rev-vdW-DF2 run on interstitially dissolved N in the subsurface region of Ti5Si3(0001) terminated by Si and Ti, energetically most favourable site 2.15–4.3 Å into the slab, at 2.1 N atoms per square nanometre finished: N height above the topmost atoms of the clean surface = -3.86 Å, N–Ti NN distance = 2.13 Å, QTAIM charge of N = -1.71 e